Formula	Symmetry	Case	Functional	Remark	Result
MgSc4Ir2Cu	R-3m, No. 166	neutral copper antisite on the iridium site, 32-site supercell	optB88-vdW	-	near-Fermi-level density of states (DOS, window half-width ≈ 0.4 eV) 0.683 states/eV per atom
NaLaNiWO6	P21/m	neutral O vacancy (site 2 of 4), 40-atom cell	PBEsol	-	maximum host-atom displacement Δr_max 0.378 angstrom
Hf4C2SiGe	P-6m2	neutral Hf vacancy (site 2 of 2), 32-atom cell	r2SCAN	-	mean radial displacement of the defect's first coordination shell (positive outward) 0.117 angstrom; maximum host-atom displacement Δr_max 0.118 angstrom
Cd4SnS5	I4/mmm, No. 139	(001)-oriented surface, thickness t = 13.6 Å	PBEsol	-	surface energy per unit area 0.42 J m⁻²
CdHgZn5Te7	R3m, No. 160	neutral vacancy on the zinc sublattice (site 1 of 5), 42-atom host supercell, chemical potentials taken from the elemental phases	r2SCAN+SOC	doubtful: it includes the strain energy of another functional's geometry	formation enthalpy 2.33 eV
Nb2W5C7	P-6m2	B substituting for C (site 2 of 4), 14.3% B	r2SCAN	-	near-Fermi-level density of states (DOS, window half-width ≈ 0.4 eV) 0.399 states/eV per atom
Fr4Na3LiTe4	I-42m, No. 121	-	HSE06	-	V/N 40.6 A^3/atom
CrVO4-type PVO4	Cmcm, No. 63	tin incorporated on the phosphorus sublattice, 1 of 6 replaced	r2SCAN+D3(BJ)	not the ground state	calculated largest energy gap near the Fermi level 0.507 eV; calculated ε(lowest unoccupied) − ε(highest occupied) 0.080 eV
sulphotsumoite (Bi3Te2S)	-	vanadium incorporated on the bismuth sublattice (next to 3 S), 1 of 18 replaced	r2SCAN+rVV10	doubtful: the moment doesn't fit the electron count, so bands are partly filled on this k-mesh	M_tot per cell 2.222 μB; largest single-site spin moment (m_max) 1.996 μB
RhGaSe3	P21/m, No. 11	nanosheet, number of layers: 3	LDA	-	E_vac − E_VBM 5.60 eV
Ti3WRu2	P4/mmm	(110) surface, 6.5 Å film	r2SCAN+SOC	doubtful: it includes the strain energy of another functional's geometry	surface energy per unit area 2.87 J m⁻²
L10 PdCd	-	(110)-oriented surface, thickness t = 6.4 Å	mBEEF	-	work function Φ 4.37 eV
Ti4AuAsN2	P-6m2, No. 187	(11-20)-oriented surface, thickness t = 7.7 Å	rev-vdW-DF2	-	work function Φ 3.91 eV
Fe3Co7	P-6m2	Ru substituting for Fe (site 1 of 2), 11.1% Ru	r2SCAN	-	near-Fermi-level density of states (DOS, window half-width ≈ 0.4 eV) 0.889 states/eV per atom; spin polarization around the Fermi energy -65.43 %; M_tot per cell 60.17 μB; largest single-site spin moment (m_max) 2.848 μB
Mg2Pd3As2	C2/m	neutral As-on-Mg antisite, 28-atom cell	MVS	-	near-Fermi-level density of states (DOS, window half-width ≈ 0.4 eV) 0.366 states/eV per atom
Cs2InCrBr6	Fm-3m, No. 225	neutral oxygen interstitial defect, 30-site supercell	PBEsol	not the ground state	M_tot per cell 11 μB